crystal; space group; theory; remark; electron band mass [m_0]
SSi2Te3; Cm; DFT (LDA); doubtful: the gap is so narrow that the bands may be inverted; 0.39